formula & symmetry & method & remark & mixing enthalpy with respect to I41md YRhP and I41md CeRhP [meV per atom] \\
\hline
Ce3YRh4P4 & C2 & SOGGA & doubtful: it includes the strain energy of another functional's geometry & 1.464 \\